Calculated properties

Compound	Symmetry	System	Method	Remark	Surface energy [J/m2]
Sc2PtZn	Fm-3m, no. 225	(110) slab, 4.6 Å film	PET-OMAD-S (machine-learned potential)	-	1.19
cubic BN	-	(110) slab, 12.7 Å film	non-SCC DFTB+LJ (tight binding)	-	1.73
NiCu5	C2/m	(010) surface, 15.1 Å film	DFT (PBEsol)	-	1.95
GaAlN2	P3m1	(11-20) surface, 9.4 Å film	DFT-LDA	doubtful: it includes the strain energy of another functional's geometry	2.26
TaMo2	Cmcm, no. 63	(001) slab, 4.5 Å film	DFT (PBEsol)	-	3.01
ordered LiTa0.5Nb0.5O3	Amm2, no. 38	(010) slab, 13.3 Å film	DFT-LDA	doubtful: it includes the strain energy of another functional's geometry	0.41
Cd2MgS3	P3m1, no. 156	(11-20) slab, 4.1 Å film	TPSS	doubtful: it includes the strain energy of another functional's geometry	0.35
TiBi2AlO6	R-3	(11-20) surface, 11.1 Å film	DFT (PBEsol)	-	0.53
VWSi4	Cmmm, no. 65	(010) slab, 11.7 Å film	DFT (PBE)	doubtful: it includes the strain energy of another functional's geometry	2.36
CdIn2	C2/m, no. 12	(001) slab, 22.8 Å film	PBE+D3	doubtful: it includes the strain energy of another functional's geometry	0.47
cubic CdF2	-	(110) slab, 5.8 Å film	PET-OMAD-S (machine-learned potential)	-	0.64
ordered W0.5Mo0.5	Cmmm, no. 65	(010) slab, 6.7 Å film	DFT (PBEsol)	-	3.41
In2GaP3	I-4m2, no. 119	(100) slab, 6.1 Å film	DFT (PBE)	doubtful: it includes the strain energy of another functional's geometry	0.70
Al2PAs	P3m1	(11-20) surface, 3.9 Å film	MACE-MPA-0 (machine-learned potential)	-	0.62
CoCuAl2	Pmc21	(010) surface, 10.2 Å film	DFT (PBE)	-	1.58
NbSi2C3	P3m1, no. 156	(11-20) slab, 9.4 Å film	r2SCAN meta-GGA	doubtful: it includes the strain energy of another functional's geometry	2.05